compound; space group; case; functional; remark; result
a-InGaZnO (In:Ga:Zn = 5:1:3); -; "O atom (of a hydroxyl; neighbours Zn at 2.01 Å (which has 4 O), In at 2.17 Å (5 O), In at 2.30 Å (6 O); H at 1.002 Å; 1.0 Å from the defect) at interstitial H (charge +1; as a hydroxyl; nearest metals Zn at 2.2 Å, Ga at 2.5 Å, In at 2.7 Å, In at 2.7 Å and In at 2.7 Å)"; LAK with a full core hole on r2SCAN geometries; "such values missed their lab check; a learned potential made the glass; the structure isn't a minimum in HSE06"; "shift of the onset of the O K-edge absorption (relative to the same atom without the defect) 2.25 eV; shift of the centroid of the O K-edge absorption (relative to the same atom without the defect) 0.88 eV"
vacancy-compensated Nd-doped ZrO2 (monoclinic, P21/c) with 6.25% Nd on cation sites and 1.56% vacancies on O sites; -; cell and ions relaxed to zero stress, single Zr30Nd2O63 SQS cell; DFT-r2SCAN; not checked against measurements; mean optical permittivity 4.81
H/Ge(001)-(2×1); -; reaction H* + H* → H2(g) (recombinative desorption) at neighbouring atoms of two dimers in one row (Ge-H and Ge-H), in-plane supercell area 2.56 nm²; r2SCAN+rVV10; this method missed its lab check on barriers; "activation barrier 1.66 eV; reverse barrier (from the adsorbed products) 0.05 eV"
wurtzite beryllium oxide; P6_3mc, hexagonal; vacancy–hydrogen complex (Vac(O)–H(i)), net charge -1 e; DFT-r2SCAN; such values missed their lab check; "initial-state O 1s binding-energy shift from the perfect crystal (mean over 2 atoms 2.3 Å from the defect's centre, the lower in value of 2 sorts there) -1.04 eV; initial-state O 1s binding-energy shift from the perfect crystal (mean over 2 atoms 2.3 Å from the defect's centre, the higher in value of 2 sorts there) -0.84 eV; initial-state O 1s binding-energy shift from the perfect crystal (mean over 2 atoms 2.8 Å from the defect's centre, the lower in value of 2 sorts there) -0.82 eV; initial-state O 1s binding-energy shift from the perfect crystal (one atom 2.8 Å from the defect's centre, the higher in value of 2 sorts there) -0.52 eV; initial-state O 1s binding-energy shift from the perfect crystal (one atom 3.0 Å from the defect's centre, the lower in value of 2 sorts there) -0.66 eV; initial-state O 1s binding-energy shift from the perfect crystal (one atom 3.0 Å from the defect's centre, the higher in value of 2 sorts there) -0.57 eV"
the gas-phase dissociation WF5(OEt)⁻ → WF4(OEt) + F⁻; -; -; ωB97M-V//ωB97X-D3(BJ); not checked against measurements; dissociation energy at 0 K 4.07 eV
otherwise H-covered Si(001)-2×1 with rebonded SB steps; -; reaction Sb(CH3)3(g) → Sb(CH3)2* + CH3* (dissociative adsorption) at two neighbouring rebonded atoms at a step's foot (bare Si and bare Si), 4.73 nm² cell; RPBE//r2SCAN+rVV10; r2SCAN+rVV10 missed its lab check on barriers; "activation barrier (from the adsorbed state) 1.34 eV; transition-state energy (relative to the separated reactants) 0.59 eV; reverse barrier 2.80 eV"
wurtzite cadmium selenide; P6_3mc, hexagonal; selenium-site antimony (Sb(Se)); DFT-HSE06; "a further charge may be stable; not checked against measurements"; "highest stable charge 3 e; lowest stable charge -1 e"
bare TiN(100); -; "bis(ethylbenzene)molybdenum adsorbed on a full inhibitor layer of butylphosphonic acid (bound by BuPO3H2 → PC4H10O3* + ½ H2; 5.6 per nm²), 1.78 nm² cell"; r2SCAN+rVV10; -; "shortest distance from the molecule's H to an inhibitor's H 2.23 Å; height of the precursor's Mo above the undisturbed layer's top heavy atom 4.4 Å; net Bader charge of the adsorbed molecule 0.07 e"
polar orthorhombic (Pca21) HfO2 with Ti on 12.5% of the cation sites; -; stress-free, one quasi-random Hf28Ti4O64 cell; DFT (LDA); not checked against measurements; "lattice constant a 5.156 Å; lattice constant b 4.937 Å; lattice constant c 4.968 Å"
La/F co-substituted tetragonal Hf0.5Zr0.5O2 of space group P42/nmc, with La on 6.25% of cation sites and F on 3.12% of anion sites; -; cell and ions relaxed to zero stress, single Hf15Zr15La2O62F2 SQS cell; DFT-r2SCAN; "the same calculation in r2SCAN+rVV10 missed its lab check; the tetragonal cell has distorted in this method"; energy relative to the polar Pca21 phase 41.7 meV per formula unit
Si(OH)3–CH3 + HF2⁻(aq) (Si–C cleavage, low-k SiCOH cluster model); -; 3 additional explicit H₂O, etchant at 1 mol L⁻¹, associative reaction path; r2SCAN-D4/SMD//B3LYP-D4; "this method missed its lab check; the change with temperature is unreliable; B3LYP-D4 and ωB97M-V disagree, so the saddle may be misplaced"; log10 of the Eyring rate per bond in s⁻¹ (80 °C, 1 mol/L of etchant) -9.1
Zr6CoAs2; P-62m, hexagonal; cell and coordinates from the r²SCAN meta-GGA; HSE06 + Boltzmann transport with a constant relaxation time; "the same calculation in r2SCAN missed its lab check on Hall coefficients for a constant mean free path; so anisotropic that a polycrystal's value can lie far from the mean"; "ordinary weak-field Hall coefficient at 295 K (negative if electron-like) (field along a) -1.99 ×10⁻¹⁰ m³/C; ordinary weak-field Hall coefficient at 295 K (negative if electron-like) (field along c) 10.6 ×10⁻¹⁰ m³/C; ordinary weak-field Hall coefficient at 295 K (negative if electron-like) (averaged over directions) 2.20 ×10⁻¹⁰ m³/C"
near-interfacial V_O defect with one H atom added, a-SiO2 on a-InGaZnO4; -; a-InGaZnO4 side of interface 1, d = 1.3 Å; DFT-HSE06; "one site in one model; a lower structure may be missing; the passivant doesn't stay bonded at the defect; includes a wider rearrangement of the stack; not checked against measurements"; "binding energy (positive if bound) relative to a free H atom (charge +2 before and after) 2.22 eV; binding energy (positive if bound) relative to a free H atom (Fermi level at the VBM of amorphous InGaZnO4) 5.61 eV; binding energy (positive if bound) relative to a free H atom (Fermi level at mid-gap of amorphous InGaZnO4) 4.30 eV; binding energy (positive if bound) relative to a free H atom (Fermi level at the CBM of amorphous InGaZnO4) 2.99 eV"
CO2 precursor or reactant on an unpassivated monoclinic ZrO2(-111) surface; -; coverage 0.75 × 10¹⁴ cm⁻², molecular state; r2SCAN+rVV10; -; "deformation energy of the surface 1.84 eV; deformation energy of the adsorbate 2.79 eV; interaction energy of the deformed adsorbate and surface -6.02 eV; nonlocal dispersion term of the adsorption energy -0.27 eV; zero-point energy change on adsorption 0.07 eV; highest harmonic wavenumber of the adsorbate 1560 cm-1"
dipolar dissociation (DD) channel e⁻ + SOCl2 → O⁻ + [SCl2]⁺ + e⁻ (gas phase); -; -; CCSD(T)//ωB97X-D3(BJ); not checked against measurements; thermochemical threshold energy at 0 K 12.41 eV
bixbyite In2O3; Ia-3; Cr on In's site, charge +1, spin 1, on the In site with 6 O at a mean 2.19 Å, about C2 symmetry, nucleus: In with 6 O at 2.13 to 2.26 Å, 3.33 Å from the atom with the most spin, mean of 2 alike; PBEsol on HSE06 geometries; -; net spin on the atom (in its Voronoi cell) 0.008 electrons